Simulation summary

a mean-field microkinetic model on RPBE//rev-vdW-DF2 (worse than guessing on published processes) gives thermal ALD of TiSi2 on Si/Ti-terminated C54-TiSi2(131) (axes a < b < c) from TiBr4, then SiH3Cl (doses: 10 Pa for 2 s then 100 Pa for 10 s, with 5 s purges) (remark: this model missed its lab check; saturation is unsure, as dense layers rebuild the surface; etching; that may be false, as this functional puts deposition too far uphill; etching may be this functional's error) a net Si growth per cycle (400 °C) of -1.5 atoms/nm² and a net Ti growth per cycle (400 °C) of -0.73 atoms/nm².
a mean-field microkinetic model on optB88-vdW//rev-vdW-DF2 (worse than guessing on published processes) gives Ti₅Si₃ thermal ALD with alternating TiI₄ and Si₂H₆ pulses, TiI₄ first, on Ti₅Si₃(0001) with mixed Si–Ti termination (doses: 10 Pa for 2 s then 100 Pa for 10 s, with 5 s purges) (remark: this model missed its lab check; some by-products' volatility is assumed; self-limited growth, off the film's composition; the outcome rests on a by-product's vapour pressure, which is very unsure) a net Si growth per cycle (200 °C) of 0.94 atoms/nm² and a net Ti growth per cycle (200 °C) of 0.53 atoms/nm².
a mean-field microkinetic model on r²SCAN+rVV10//rev-vdW-DF2 (worse than guessing on published processes) predicts that thermal ALD of ZrSi2 on Si-terminated ZrSi2(021) (axes c < a < b) from ZrCp2Cl2, then SiCl4, then H2 (doses: 10 Pa for 2 s then 100 Pa for 10 s then 100 Pa for 10 s, with 5 s purges) (remark: this model missed its lab check; the model has no sink for the precursor's carbon, so any that stays limits growth; no growth of ZrSi2, with solid SiC favoured; that may be false, as this functional puts deposition too far uphill) has a net Si growth per cycle (400 °C) of 0.058 atoms/nm² and a net Zr growth per cycle (400 °C) of 0.027 atoms/nm².
a mean-field microkinetic model on rev-vdW-DF2 (worse than guessing on published processes) gives thermal ALD of TaSi2 on Si-terminated TaSi2(10-12) from TaH3Cp2, then SiCl4, then H2 (doses: 10 Pa for 2 s then 100 Pa for 10 s then 100 Pa for 10 s, with 5 s purges) (remark: this model missed its lab check; the model has no sink for the precursor's carbon, so any that stays limits growth; saturation is unsure, as dense layers rebuild the surface; no growth of TaSi2, with solid C favoured; that may be false, as this functional puts deposition too far uphill) a net Si growth per cycle (400 °C) of 0.00 atoms/nm² and a net Ta growth per cycle (400 °C) of 0.00 atoms/nm².